Calculated properties

## Mo3N4W (P-6m2, #187), boron substitutional on nitrogen (next to 3 Mo and 3 W), 1 in 16
PET-MAD-S 1.6 (machine-learned potential) results
energy of substitution: 0.25 eV

## rock-salt PbSe, indium substitutional on lead, 1 in 16
PET-OMat-S (machine-learned potential) results
energy of substitution: 0.42 eV

## Ge, substitutional silicon, 1 in 32
r2SCAN results
energy of substitution: 0.04 eV

## GeO8Si3 (Cmmm, #65), bismuth substitutional on silicon (site 2 of 2), 1 in 6
PET-OMat-S (machine-learned potential) results
energy of substitution: 7.17 eV

## InLiOTe (Pmm2, #25), tin substitutional on indium, 1 in 8
LDA results
energy of substitution: 0.13 eV

## GeSb2SnTe5 (Cm, #8), arsenic substitutional on tellurium (site 2 of 5), 1 in 20
PET-OMat-S (machine-learned potential) results
energy of substitution: 0.87 eV

## Nb2Ru2TaW (P4mm, #99), bismuth substitutional on tantalum, 1 in 4
PET-OMAD-S (machine-learned potential) results
energy of substitution: 2.86 eV

## Cd3MgTe5Zn (Cm, #8), bismuth substitutional on tellurium (next to 1 Cd and 3 Mg), 1 in 15
PBEsol results
energy of substitution: 2.40 eV

## malayaite (CaO5SiSn), niobium substitutional on silicon, 1 in 4
RPBE results
remark: doubtful: it includes the strain energy of another functional's geometry
energy of substitution: 2.40 eV

## CNV2 (P4/mmm, #123), tantalum substitutional on vanadium (next to 4 C and 2 N), 1 in 16
PBE results
energy of substitution: 0.10 eV

## TaTe4W (P-6m2, #187), iron substitutional on tungsten, 1 in 4
rev-vdW-DF2 results
energy of substitution: 0.66 eV

## alpha-AlLiO2 (R-3m, #166), cadmium substitutional on lithium, 1 in 16
MACE-MPA-0 (machine-learned potential) results
energy of substitution: 4.66 eV

## Se5Te3W4 (P3m1, #156), antimony substitutional on tungsten (site 2 of 4), 1 in 12
PET-OMat-S+D3(BJ) (machine-learned potential) results
energy of substitution: 3.17 eV

## anatase-type O2Zr, niobium substitutional on zirconium, 1 in 10
PBEsol results
energy of substitution: 3.29 eV

## SnPtS4 (P3m1), In substituting for Sn (site 1 of 2), 1 in 6
PBE+D3(BJ) results
energy of substitution: 0.70 eV

## S3SeSnTi (P3m1, #156), tellurium substitutional on selenium, 1 in 4
MACE-MPA-0 (machine-learned potential) results
remark: doubtful: it includes the strain energy of another functional's geometry
energy of substitution: 0.37 eV

## CdHgSTe (P-4m2, #115), arsenic substitutional on sulfur, 1 in 8
PET-OMat-S (machine-learned potential) results
energy of substitution: 1.08 eV

## Si, substitutional bismuth, 1 in 32
LDA results
remark: doubtful: it includes the strain energy of another functional's geometry
energy of substitution: 1.44 eV

## Co2GeNiSi (P-6m2, #187), iron substitutional on nickel, under +1.5% of biaxial strain in the (0001) plane (on the ordered crystal's own axes), 1 in 6
MACE-MPA-0 (machine-learned potential) results
energy of substitution: 0.31 eV

## B4NbSc (Pmmm, #47), sulfur substitutional on boron (site 2 of 2), 1 in 16
PBE results
energy of substitution: 3.76 eV

## B1 BaS, bromine substitutional on sulfur, 1 in 16
PBEsol results
remark: doubtful
energy of substitution: 0.30 eV

## O4SiZn2-II, silver substitutional on zinc, 1 in 8
PBE+D3 results
remark: doubtful: it includes the strain energy of another functional's geometry
energy of substitution: 3.76 eV

## CdCuF4 (I4/mcm, #140), chromium substitutional on copper, 1 in 4
PBE results
energy of substitution: -2.40 eV

## 1T-S2Ti, tantalum substitutional on titanium, 1 in 9
r²SCAN+D3(BJ) results
energy of substitution: 0.81 eV